DFT results

r²SCAN predicts that a neutral Ir vacancy in CrIr2Rh (I4/mmm) (32-atom cell, from the pure elements) has a formation energy E$_{f}$ of 2.29 eV.
SOGGA predicts that a neutral germanium vacancy in CaPdPtGe$_{2}$ (I$\bar{4}$m2, No. 119) (25-atom cell, μ$_{i}$ = μ$_{i}$(pure element)) (remark: doubtful: it includes the strain energy of another functional's geometry) has a formation energy E$_{f}$ of 1.79 eV.